- cubic TlPbI3 (Pm-3m, No. 221): rSCAN hole mass (harmonic mean over directions) 0.136 m_e
- rhombohedral Na2HCl (R-3m, No. 166): r²SCAN hole mass (harmonic mean over directions) 2.180 m_e
- Y5Ga2N7 (R3m): DFT-LDA (remark: doubtful) hole mass (harmonic mean over directions) 5.974 m_e
- rhombohedral ordered In0.2Sc0.8N (R-3m, No. 166): GGA-PBEsol hole mass (harmonic mean over directions) 0.386 m_e
- orthorhombic ordered W0.25Mo0.75Te2 (Pmm2, No. 25), +1% [001] uniaxial strain: rev-vdW-DF2 (remark: doubtful) hole mass (harmonic mean over directions) 1.459 m_e
- ilmenite-type LiNbO3 (R-3, No. 148): GGA-PBEsol hole mass (harmonic mean over directions) 1.798 m_e
- Sn3PtS8 (C2/m): PBE+D3(BJ) hole mass (harmonic mean over directions) 0.717 m_e
- SiO2 (Ima2), -0.8% biaxial strain in the (001) plane: GGA-PBE (remark: doubtful) hole mass (harmonic mean over directions) 3.701 m_e